First-principles data

HISS run on N dangling bond (backed by two Si) with O in place of the N near the interface of SiO2 on Si3N4, at a depth of 0.4 Å in amorphous Si3N4 from interface 1 (remark: one site in one model; not checked against measurements) finished: passivation reaction energy (negative if exothermic) exchanging atoms with O2 molecules and N2 molecules (Fermi level at mid-gap of amorphous Si3N4) = -4.06 eV